Within DFT-PBEsol, polar orthorhombic (Pca21) HfO2 with Ta on 3.12% of the cation sites and N on 1.56% of the anion sites (stress-free, one quasi-random Hf31TaO63N cell, single domain, axis 1 the long one and 3 along the polarization as counted from fluorite) (remark: not checked against measurements) is found to have a piezoelectric constant d33 of -1.8 pm/V, a piezoelectric constant d31 of -2.9 pm/V, a piezoelectric constant d32 of -1.9 pm/V, a piezoelectric constant d15 of -2.8 pm/V, a piezoelectric constant d24 of 7.8 pm/V and a piezoelectric constant d33,f of a clamped film (along c) of -3.28 pm/V. Within r²SCAN+rVV10, (Sc, Mo) co-doped monoclinic ZrO2 (P21/c) with 6.25% Sc and 3.12% Mo on the cation sites (zero external stress, random alloy modelled by one Zr29Sc2MoO64 SQS) (remark: not checked against measurements) is found to have a mean optical permittivity of 4.99. The reaction Ru(tmm)(CO)3 → Ru(tmm)(CO)2* + CO (Ru(tmm)(CO)3 = tricarbonyl(trimethylenemethane)ruthenium) at a full inhibitor layer of trimethoxy(propyl)silane (bound by Si(nPr)(OMe)3 + H* → SiC5H13O2* + CH4O; 1.6 per nm²) on non-crystalline Ta2O5 with 4.7 surface OH groups per square nanometer (1.27 nm² surface unit cell, gas-phase pressure of 10 Pa) was studied in transition-state theory on optB88-vdW//r²SCAN+rVV10 (remark: not checked against measurements; one patch of a glass that a learned potential made; the slab has a lower form; with estimated vibrations), where its Arrhenius activation energy of desorption of the gaseous product (250 °C) equals 0.30 eV and its log10 of the rate constant of desorption of the gaseous product in s⁻¹ (250 °C) equals 11.5. the gas-phase dissociation ZnMe(SH) → Zn(SH) + CH3 was studied in ωB97M-V//ωB97X-D3(BJ) (remark: not checked against measurements), where its bond dissociation energy at 0 K equals 3.16 eV. The reaction SiH3(NiPr2) → SiH2(NiPr2)* + H* (SiH3(NiPr2) = (diisopropylamino)silane) at a full inhibitor layer of (dimethylamino)trimethylsilane (bound by SiMe3(NMe2) → SiC5H14N* + ½ H2; 2.0 per nm²) on bare (110) face of molybdenum (surface cell area 1.54 nm²) was studied in optB88-vdW//r²SCAN+rVV10 (remark: not checked against measurements; other bonds change too; the inhibitors move aside, over an unknown barrier), where its reaction energy (from the separated reactants to the adsorbed products) equals -2.58 eV. Within a collision-limit estimate on r²SCAN-D4//PBE0-D3(BJ), the gas-phase reaction HfCl2(OH)2 → HfCl2(OH) + OH (remark: not checked against measurements) is found to have a log10 of an upper bound on the high-pressure rate constant in s⁻¹ (200 °C) of -41.9, a log10 of an upper bound on the high-pressure rate constant in s⁻¹ (300 °C) of -31.6 and a log10 of an upper bound on the high-pressure rate constant in s⁻¹ (400 °C) of -24.4. Within ωB97X-D3(BJ), gaseous NiPr2 (name: diisopropylaminyl radical) is found to have a shortest C-H bond length of 1.101 Å, a longest C-H bond length of 1.110 Å, a shortest C-C bond length of 1.527 Å, a longest C-C bond length of 1.538 Å and a C-N bond length of 1.449 Å. the gas-phase reaction Lu(NH2)3 → Lu(NH2)2 + NH2 was studied in a collision-limit estimate on ωB97M-V//PBE0-D3(BJ) (remark: not checked against measurements), where its log10 of an upper bound on the high-pressure rate constant in s⁻¹ (200 °C) equals -26.4, its log10 of an upper bound on the high-pressure rate constant in s⁻¹ (300 °C) equals -18.5 and its log10 of an upper bound on the high-pressure rate constant in s⁻¹ (400 °C) equals -13.0. Within LAK + Boltzmann transport with a constant mean free path, Mo6 Se8 Tl1 in R-3 (DFT-r2SCAN optimised crystal structure) (remark: not checked against measurements) is found to have a transverse orbital magnetoresistance Δρ/ρ (averaged over three axes, with field times mean free path at 100 T nm) of 1.6 %, a transverse orbital magnetoresistance Δρ/ρ (averaged over three axes, with field times mean free path at 1000 T nm) of 43 %, a longitudinal orbital magnetoresistance Δρ/ρ (averaged over three axes, with field times mean free path at 100 T nm) of 0.65 % and a longitudinal orbital magnetoresistance Δρ/ρ (averaged over three axes, with field times mean free path at 1000 T nm) of 16 %. Within DFT-r2SCAN, H_i in low-density a-InGaZnO4 (ρ = 5.24 g/cm³) (-1 charge state, OH with O bonded to In×2 (2.12/2.22 Å), d(H···O) = 1.95 Å to the next O) (remark: a learned potential made the glass; this method's wavenumbers just missed their lab check) is found to have a harmonic O-H stretch wavenumber of 3579 cm-1, a O-H bond length of 0.974 Å and a Bader charge of H of 0.58 e. Within RPBE//rev-vdW-DF2, the reaction HCN* → CN* + H* on Cu(111) (remark: not checked against measurements) is found to have a reaction energy (each species adsorbed separately) of -0.27 eV. Ge migration by the vacancy mechanism in MoSi2 in I4/mmm (on Si's site, paired with a vacancy of Si) was studied in optB86b-vdW on r²SCAN geometries (remark: not checked against measurements; may not be converged with the cell's size), where its solute-vacancy binding energy (positive if they attract) equals 0.20 eV. Within r²SCAN-D4//ωB97X-D3(BJ), the electron-impact fragmentation of SiHFCl2 gas into the cation SiFCl2⁺ and the atomic anion H⁻ (remark: not checked against measurements) is found to have a thermochemical threshold energy at 0 K of 11.39 eV. Within B2GP-PLYP-D3(BJ)//ωB97X-D3(BJ), the gas-phase dissociative electron attachment e⁻ + PbO2 → PbO⁻ + O (remark: not checked against measurements) is found to have a thermochemical threshold energy at 0 K of 0.83 eV. Within transition-state theory on ωB97M(2)//PBE0-D3(BJ), the gas-phase reaction Ir(EtCp)(C2H4)2 + NH3 → Ir(NH2)(C2H4)2 + EtCpH (remark: not checked against measurements; the saddle lies below the separated products; the barrier from the reactants' complex may be much higher) is found to have a log10 of the rate per molecule in s⁻¹ under 100 Pa of the co-reactant (200 °C) of -18.8, a log10 of the rate per molecule in s⁻¹ under 100 Pa of the co-reactant (300 °C) of -14.4 and a log10 of the rate per molecule in s⁻¹ under 100 Pa of the co-reactant (400 °C) of -12.0. A Ga atom (neighbours O at 1.79, 1.84, 1.86 and 1.87 Å; nearest metal Ga at 2.90 Å) in amorphous InGaZnO_x (In/Ga/Zn molar ratio 1/3/2) (defect-free, melt-quenched sample 2) was studied in HSE06 ΔSCF on r²SCAN geometries (remark: not checked against measurements; a learned potential made the glass), where its core-level Ga 2p binding-energy shift (relative to its element's mean in the defect-free film) equals 0.34 eV.